Simulation summary

Q: What does MS2 give for zinc-blende hafnium(IV) carbide (under an applied pressure of 8 GPa)?
A: The calculated smallest direct gap is 0.297 eV.